orthorhombic Dy<sub>4</sub>SrRaO<sub>8</sub> [Pmc2<sub>1</sub>, no. 26] by PBE0 (remark: 4f moments left out) -> magnetic moment 0.0 μB per atom
monoclinic Nb<sub>2</sub>Se<sub>2</sub>S [P2<sub>1</sub>/m, no. 11] by r²SCAN (remark: the magnetic order is undecided) -> magnetic moment 0.0 μB per atom